Calculated properties

H2Se adsorbed on Si(111)-(1×1)-H with monolayer H termination of the top Si atoms, associative (non-dissociative) adsorption at 0.87 nm⁻²
functional: r2SCAN+rVV10
shortest nonbonded distance from adsorbate H to surface H: 2.41 Å
largest change in Se-H bond length on adsorption: 0.002 Å